Computed values

formula & symmetry & system & functional & remark & result \\
\hline
WC-type TaN & - & - & rev-vdW-DF2 & - & density of states within about 0.2 eV of the Fermi energy 0.031 states/eV per atom \\
intermetallic MoZn & I4/mmm, #139 & under biaxial strain of -2% in the (100) plane & HSE06 & - & density of states within about 0.2 eV of the Fermi energy 0.249 states/eV per atom; strain energy 13.07 meV atom⁻¹; mean in-plane normal stress in the tension-positive convention -7.347 GPa \\
In$_{2}$La$_{2}$Ge$_{2}$O & I4/mmm, #139 & lattice parameters set to La$_{2}$Y$_{2}$Ge$_{2}$O values & PBEsol & - & density of states within about 0.2 eV of the Fermi energy 0.517 states/eV per atom; Voigt–Reuss–Hill shear modulus 33.30 GPa; modulus of elasticity (Hill average) 83.90 GPa; second-order elastic constant C$_{11}$ 119.3 GPa; second-order elastic constant C$_{12}$ 48.75 GPa; second-order elastic constant C$_{13}$ 22.53 GPa \\
intermetallic MoW$_{2}$Al$_{6}$ & C222, #21 & pressurized to 6 GPa & LDA & - & density of states within about 0.2 eV of the Fermi energy 0.692 states/eV per atom \\
intermetallic HfPd$_{2}$In & P4/mmm, #123 & under biaxial strain of +0.8% in the (001) plane & r2SCAN & - & density of states within about 0.2 eV of the Fermi energy 0.478 states/eV per atom; mean Fermi speed 4.224 10⁵ m/s; strain energy 1.446 meV atom⁻¹; mean in-plane normal stress in the tension-positive convention 1.579 GPa \\
Al2Cr2C3 & C2/m & - & PBEsol & - & density of states within about 0.2 eV of the Fermi energy 0.487 states/eV per atom \\
tungsten ruthenium cobalt silicide (WRuCoSi$_{3}$) & Pmm2, #25 & - & PBEsol & - & density of states within about 0.2 eV of the Fermi energy 0.429 states/eV per atom \\
tantalum sulfide (TaS$_{2}$) & Fmm2, #42 & lattice parameters set to CrS$_{2}$ values & rev-vdW-DF2 & - & density of states within about 0.2 eV of the Fermi energy 0.855 states/eV per atom; mean Fermi speed 2.531 10⁵ m/s \\
vanadium tantalum germanide (V$_{2}$TaGe$_{6}$) & C222, #21 & lattice parameters set to Hf$_{2}$TaGe$_{6}$ values & AM05 & - & density of states within about 0.2 eV of the Fermi energy 0.597 states/eV per atom \\
intermetallic ZrRhPdAg & Pmmm, #47 & - & PBEsol & - & density of states within about 0.2 eV of the Fermi energy 0.210 states/eV per atom; mean Fermi speed 3.921 10⁵ m/s; Voigt–Reuss–Hill shear modulus 86.16 GPa; modulus of elasticity (Hill average) 224.1 GPa; Poisson's ratio (Voigt–Reuss–Hill average) 0.300; polycrystalline longitudinal sound velocity 5.319 km s⁻¹ \\
intermetallic RhPt$_{5}$Ru$_{4}$ & P4/mmm, #123 & lattice parameters set to RhPt$_{5}$Cu$_{4}$ values & HSE06 & doubtful & density of states within about 0.2 eV of the Fermi energy 0.910 states/eV per atom \\
intermetallic Ti$_{3}$Rh$_{2}$In$_{3}$ & P$\bar{6}$2m, #189 & - & TM & - & density of states within about 0.2 eV of the Fermi energy 0.548 states/eV per atom \\
Ta4TiNbFe2 & P4/mmm & - & rMS-RPBEl & - & density of states within about 0.2 eV of the Fermi energy 0.694 states/eV per atom; spin polarisation of the electronic states near the Fermi level 4.19 %; maximum atom-resolved spin moment 1.125 Bohr magnetons \\
intermetallic Ti$_{2}$VAu & P4$_{2}$/mmc, #131 & - & vdW-DF3-opt1 & - & density of states within about 0.2 eV of the Fermi energy 0.809 states/eV per atom \\
Mn$_{2}$VZrHf$_{2}$Si$_{4}$ & Cm, #8 & +0.8% [010] uniaxial strain & PBEsol & doubtful: the average over energy may be far from the value at the Fermi level itself, and can even change the other way & density of states within about 0.2 eV of the Fermi energy 0.731 states/eV per atom \\
Ti2WCu6 & P6/mmm & - & LDA+SOC & - & density of states within about 0.2 eV of the Fermi energy 0.372 states/eV per atom \\
cadmium tin sulfide (CdSnS) & P3m1, #156 & +2.4% (0001) biaxial strain, out-of-plane dimension fixed & LAK & - & density of states within about 0.2 eV of the Fermi energy 0.294 states/eV per atom; mean Fermi speed 6.416 10⁵ m/s \\
AuPbSb & F-43m & - & HSE06 & - & density of states within about 0.2 eV of the Fermi energy 0.188 states/eV per atom; mean Fermi speed 7.977 10⁵ m/s \\
barium iridium oxide (Ba$_{2}$IrO$_{4}$) & I4/mmm, #139 & under biaxial strain of +2% in the (001) plane & HSE06 & - & density of states within about 0.2 eV of the Fermi energy 0.435 states/eV per atom; strain energy 11.04 meV atom⁻¹; mean in-plane normal stress in the tension-positive convention 5.387 GPa \\
CoPt5 & P4/mmm & - & r2SCAN & - & density of states within about 0.2 eV of the Fermi energy 1.083 states/eV per atom; spin polarisation of the electronic states near the Fermi level -34.79 %; maximum atom-resolved spin moment 2.228 Bohr magnetons \\
tantalum molybdenum nitride (Ta$_{3}$MoN$_{2}$) & P3m1, #156 & under biaxial strain of -3% in the (0001) plane & optB88-vdW & - & density of states within about 0.2 eV of the Fermi energy 0.510 states/eV per atom \\
intermetallic TiPd$_{2}$Ag$_{4}$ & C2/m, #12 & - & WC & - & density of states within about 0.2 eV of the Fermi energy 0.476 states/eV per atom \\
In2Se & Fmm2 & at 1.5 GPa & LDA & - & density of states within about 0.2 eV of the Fermi energy 0.343 states/eV per atom; mean Fermi speed 7.613 10⁵ m/s \\
intermetallic Ta$_{2}$CuCo$_{3}$Ni$_{2}$ & Cmmm, #65 & - & PBEsol & - & density of states within about 0.2 eV of the Fermi energy 0.359 states/eV per atom; Voigt–Reuss–Hill shear modulus 120.2 GPa; modulus of elasticity (Hill average) 310.5 GPa; Poisson's ratio (Voigt–Reuss–Hill average) 0.291; polycrystalline longitudinal sound velocity 5.695 km s⁻¹; transverse elastic wave velocity in the polycrystal 3.091 km s⁻¹ \\
intermetallic Au$_{2}$Ag$_{2}$Ga & P4/mbm, #127 & -3% [110] uniaxial strain & r2SCAN & - & density of states within about 0.2 eV of the Fermi energy 0.300 states/eV per atom \\
Os$_{2}$Y$_{2}$CGe$_{2}$ & C2/m, #12 & - & r²SCAN+rVV10 & - & density of states within about 0.2 eV of the Fermi energy 0.337 states/eV per atom \\
intermetallic MgSn$_{3}$ & Pm$\bar{3}$m, #221 & - & MVS & - & density of states within about 0.2 eV of the Fermi energy 0.444 states/eV per atom \\
AlNb$_{2}$C MAX phase & - & - & LDA & - & density of states within about 0.2 eV of the Fermi energy 0.403 states/eV per atom \\
NbZrCN & Pmma, #51 & - & PBEsol & - & density of states within about 0.2 eV of the Fermi energy 0.237 states/eV per atom \\
potassium mercury bromide (KHgBr$_{3}$) & Pm$\bar{3}$m, #221 & - & LDA & - & density of states within about 0.2 eV of the Fermi energy 0.176 states/eV per atom \\
InBiSb$_{2}$Te$_{6}$ & Imm2, #44 & shear strain of +1.2% between the [001] and [010] directions & EV93 & - & density of states within about 0.2 eV of the Fermi energy 0.459 states/eV per atom \\
intermetallic NbMo$_{5}$W$_{3}$ & Imm2, #44 & - & SOGGA & - & density of states within about 0.2 eV of the Fermi energy 0.463 states/eV per atom \\